First-principles data

[rVV10] MnCl₂ (No. 12): lattice parameter along the a axis = 6.382 Å, cell length b = 3.694 Å, c = 6.156 Å